tetragonal Sr₃Sc₂O₅Se (P4/mmm) was studied in HSE06 hybrid DFT, where its computed bandgap energy equals 4.2 eV. rhombohedral LiRuBi₂O₆ (R3) was studied in r2SCAN+SOC (remark: not the ground state), where its maximum spin magnetic moment on a single atom equals 1.946 Bohr magnetons and its largest orbital moment magnitude on any atom equals 0.022 Bohr magnetons. Within vdW-DF, BaLiCuSi (R3m) is found to have an atomic volume of 24 A^3/atom. Within r2SCAN meta-GGA, cubic MgIn₃O (Pm3̄m) is found to have an average DOS within approximately ±0.2 eV of the Fermi level of 0.412 states/eV per atom, a C11 of 41.95 GPa, a C12 of 56.95 GPa and a C44 of -11.00 GPa. tetragonal SrCu₂In₂ (I4/mmm) was studied in GGA-PBEsol, where its phonon contribution to the basal-plane electrical resistivity at room temperature equals 9.265 μΩ-cm, its c-axis resistivity due to electron-phonon scattering at room temperature equals 14.64 μΩ-cm, its total EPC strength λ equals 0.342 and its 300 K electron mean free path equals 11.01 nm. orthorhombic MoAu₅ (Cmmm) was studied in GGA-PBEsol (remark: not the ground state), where its bulk modulus B_0 equals 174 GPa. Within GFN1-xTB (tight binding), monoclinic Si₃C (C2/m) (+1.5% biaxial strain in the (001) plane) is found to have an atomic volume of 17 A^3/atom. cubic V₃P (Pm3̄n) was studied in HSE06 hybrid DFT, where its bulk modulus B_0 equals 238 GPa. hexagonal HfAu₂ (P6/mmm) (on the lattice of HfCu2) was studied in r2SCAN+SOC, where its average DOS within approximately ±0.2 eV of the Fermi level equals 0.444 states/eV per atom and its ⟨v_F⟩ equals 6.031 10⁵ m/s. Within HSE06 hybrid DFT, orthorhombic FrPtO₂ (Cmcm) is found to have an average DOS within approximately ±0.4 eV of the Fermi level of 0.382 states/eV per atom. Within SevenNet-0 (machine-learned potential), monoclinic Li₂GaRhO₄ (P2/m) is found to have an atomic volume of 10 A^3/atom. Within GGA-PBEsol, cubic PtLiAgSb (F4̄3m) (remark: without LO-TO splitting) is found to have a highest optical phonon frequency at Γ of 303 cm-1. Within HSE03, monoclinic Sn₂Ge₃Se₆ (C2) is found to have an average DOS within approximately ±0.4 eV of the Fermi level of 0.161 states/eV per atom. Within r2SCAN meta-GGA, Ga3P2As (P63mc) is found to have a lattice parameter a of 3.892 Å, a unit-cell edge length c of 19.27 Å, a volumetric mass density of 4.548 g/cm3 and a nearest-neighbor distance averaged over all atoms of 2.379 Å. ZrTi2Pt3Si3 (P3m1) was studied in SCAN+rVV10, where its average electron effective mass equals 0.50 m_e. trigonal In₄N₃As (P3m1) was studied in PET-OMat-S (machine-learned potential) (remark: without LO-TO splitting), where its highest optical phonon frequency at Γ equals 507 cm-1. monoclinic Rb₂YScSe₄ (P2/m) (+1.2% uniaxial strain along [001]) was studied in HSE06 hybrid DFT, where its computed bandgap energy equals 2.5 eV. Within r2SCAN meta-GGA, tetragonal Ta₃Pd₂ (I4/mmm) is found to have an atomic volume of 17 A^3/atom. triclinic RbCdYBrCl₅ (P1) was studied in HSE06 hybrid DFT, where its max. Γ phonon freq. (computed cell) equals 255.9 cm-1 and its excess enthalpy over a mechanical mixture of P312 RbCdYBr₆ and P312 RbCdYCl₆ equals -0.294 meV/atom. trigonal Si₂GeSn (P3m1) (-2% biaxial strain in the (10-10) plane) was studied in HSE06 hybrid DFT, where its average DOS within approximately ±0.2 eV of the Fermi level equals 0.049 states/eV per atom. orthorhombic Ga₃AlAs₃Sb (Amm2) was studied in r2SCAN meta-GGA, where its atomic volume equals 24 A^3/atom. tetragonal LaAg₂Al₂ (I4/mmm) (+1.5% biaxial strain in the (110) plane) was studied in DFT-LDA, where its atomic volume equals 21 A^3/atom. Within HISS, orthorhombic Al₂Sn₂Se₃S (Fmm2) (-3% uniaxial strain along [010]) is found to have an average DOS within approximately ±0.2 eV of the Fermi level of 0.204 states/eV per atom, an energy relative to the unstrained structure of 2.170 meV/atom and a uniaxial stress (tension positive) of -1.116 GPa. Within r2SCAN meta-GGA, tetragonal Co₄NiPtGa₆ (I4/mmm) (at 5 GPa) is found to have an average DOS within approximately ±0.4 eV of the Fermi level of 0.364 states/eV per atom. zinc-blende BeSe (F-43m) (+1.6% biaxial strain in the (110) plane, other dimensions held) was studied in DD-RSH-CAM, where its computed minimum vertical band gap equals 5.475 eV. Experimentally, unstrained BeSe (zincblende, F-43m) has a smallest direct gap of 5.5 eV (direct gap at zone centre). triclinic SrK₂SiS₃Se (P1) was studied in HSE06 hybrid DFT, where its computed minimum vertical band gap equals 4.207 eV and its orientationally averaged effective hole mass (harmonic average) equals 1.453 m_e. tetragonal HfVGe (P4/nmm) was studied in PET-OMat-S (machine-learned potential), where its atomic volume equals 17 A^3/atom. Within BLYP+SOC, SrMgPt2Si2 (P-3m1) (remark: doubtful: it includes the strain energy of another functional's geometry) is found to have a formation energy from the elements of -0.8 eV per atom. tetragonal Ru₃ZnSiGe (I4/mmm) was studied in OFR2, where its average DOS within approximately ±0.4 eV of the Fermi level equals 0.612 states/eV per atom. Within PET-MAD-S 1.6 (machine-learned potential), monoclinic InGa₂AsSb₂ (Cm) is found to have a bulk modulus B_0 of 50 GPa. rhombohedral GaGePb (R3̄m) was studied in r2SCAN+SOC, where its formation energy from the elements equals 0.2 eV per atom. rhombohedral CaIn₂SnO₆ (R3) was studied in MACE-MPA-0 (machine-learned potential), where its lowest optical phonon frequency at Γ (imaginary shown as negative) equals 124.4 cm-1.